Calculated properties

gaseous InMe2(NH2), name: amidodimethylindium | binary-encounter-Bethe (BEB) theory on Hartree-Fock orbitals with an ωB97M-V threshold (remark: not checked against measurements) | total electron-impact ionization cross section at 70 eV 13.3 Å² | total electron-impact ionization cross section at 100 eV 12.9 Å² | total electron-impact ionization cross section at 200 eV 10.4 Å² | total electron-impact ionization cross section at 500 eV 6.24 Å² | total electron-impact ionization cross section at 1000 eV 3.83 Å²
gaseous PCl, name: phosphorus monochloride | binary-encounter-Bethe (BEB) theory on Hartree-Fock orbitals with an ωB97M-V threshold (remark: not checked against measurements) | total electron-impact ionization cross section at 70 eV 6.84 Å² | total electron-impact ionization cross section at 100 eV 6.40 Å² | total electron-impact ionization cross section at 200 eV 4.78 Å² | total electron-impact ionization cross section at 500 eV 2.67 Å² | total electron-impact ionization cross section at 1000 eV 1.59 Å²